Computed values

DFT (LDA) gives a sheet of HfMoS4 (under an in-plane biaxial strain of +1.5%) a work function of 6.42 eV. RPBE gives a sheet of VS2 (uniaxial strain of -1.5% in the sheet plane, transverse to the shortest primitive vector) a work function of 5.79 eV. DFT-PBE predicts that a sheet of ordered GeS1.25Se0.75 (remark: doubtful) has a work function of 5.36 eV. DFT-PBE predicts that a sheet of NbSnSSe3 (with the lattice vectors of VSnSSe3) has a work function of 5.21 eV. DFT-PBE predicts that a sheet of GeSc2Te4 (remark: doubtful) has a work function of 4.83 eV. DFT (LDA) predicts that a sheet of HfZrSn2Se8 (-2.4% uniaxial strain along the shortest lattice vector) has a work function of 5.93 eV. DFT-PBEsol predicts that a sheet of TaMoSe3Te (under an in-plane biaxial strain of -2%) (remark: doubtful) has a work function of 5.38 eV. rSCAN predicts that a sheet of NbWS4 (under an in-plane biaxial strain of +4%) has a work function of 6.20 eV. DFT-PBE predicts that a sheet of ZrSnSe4 (uniaxial strain of +2% in the sheet plane, transverse to the shortest primitive vector) has a work function of 5.81 eV. DFT-PBE predicts that a sheet of TaMoSe4 (under an in-plane biaxial strain of +2.4%) has a work function of 5.62 eV. DFT-PBEsol predicts that a sheet of TiTe2 has a work function of 4.89 eV. DFT-PBE gives a sheet of Ta2Nb2TeSe7 (remark: doubtful) a work function of 4.88 eV. DFT-HSE06 predicts that a sheet of AgGaSeTe (with the lattice vectors of InGaSeTe) (remark: doubtful: this k-mesh is coarse for a metal) has a work function of 5.42 eV. HSE03 gives a sheet of MoSnS4 (remark: doubtful: this k-mesh is coarse for a metal) a work function of 6.02 eV. DFT-PBEsol predicts that a sheet of ordered ReTe1.5S0.5 (with the lattice vectors of W2Te3S) (remark: doubtful) has a work function of 4.41 eV. PBEsol+U predicts that a sheet of MnFeBr4 (with the lattice vectors of MnFeCl4) has a work function of 5.17 eV.